## MgScZn2 (space group Fm-3m)
GGA-PBEsol results
mean density of states in a window of roughly ±0.2 eV centred on EF: 0.362 states/eV per atom
avg. Fermi velocity vF: 7.039 10⁵ m/s
Drude plasma energy ħω_p averaged over directions: 5.522 eV
ρ × λ (directional average): 12.25 10⁻¹⁶ Ω m²

## monoclinic MnAsS₄ (space group C2/m)
HSE results
calculated bandgap energy: 0.0 eV

## orthorhombic Sn₅Si₂C (space group Cmm2)
MS-B86bl results
mean density of states in a window of roughly ±0.2 eV centred on EF: 0.365 states/eV per atom

## tetragonal Ca₂OTe (space group P4/nmm)
r2SCAN+D4 results
me*: 0.35 m0

## Cu2AlSi (space group Fm-3m)
SevenNet-l3i5 (machine-learned potential) results
volume per atom: 13 Å^3/atom

## tetragonal Zn₂PdRu (space group P4/mmm)
LDA (VWN)+SOC results
mean density of states in a window of roughly ±0.2 eV centred on EF: 0.879 states/eV per atom
avg. Fermi velocity vF: 3.268 10⁵ m/s

## tetragonal Ga₂AgGe (space group P4/mmm), at the lattice parameters of MgGa₂Ge
PBEsol+D3(BJ) results
remark: doubtful
avg. Fermi velocity vF: 11.64 10⁵ m/s

## hexagonal Al₅Mn (space group P6̄2m), (0001) plane strained biaxially by +1.5%
r²SCAN results
calculated bandgap energy: 0.0 eV